La_Ge in ordered GeSe0.75S0.25 (space group P-1) (at the 2i position of the ordered alloy, a site surrounded by 1 S and 2 Se atoms at 2.53 Å on average) was studied in r2SCAN+rVV10, where its Bader charge of the La atom (defect charge +1) equals 1.82 e.
Within r²SCAN, La on Si's site in 3C-SiC (space group F-43m) (remark: this charge state isn't settled) is found to have a Bader charge of the La atom (defect charge +2) of 1.66 e and a Bader charge of the La atom (defect charge +1) of 1.61 e.